With transition-state theory on r2SCAN+rVV10 (no better than guessing on published processes), we obtain for the initial uptake of tricarbonyl(trimethylenemethane)ruthenium after the inhibitor acetylacetone (enol) (100 Pa; a layer with a one-molecule gap in each cell wherever it stays) on clean tungsten (110) versus OH-terminated amorphous SiO2 (4.1 OH/nm²) (gas-phase precursor at a pressure of 10 Pa) (remark: this method missed its lab check on sticking probabilities; first steps on ideal surfaces, not a film's selectivity; one patch of a glass that a learned potential made; the reference surface relaxed to a lower form; the slab has a lower form; this approach missed its lab check on selectivity; uptake on W(110) may be too high) a base-10 logarithm of the uptake rate on W(110) relative to SiO2 at 150 °C of 7.6.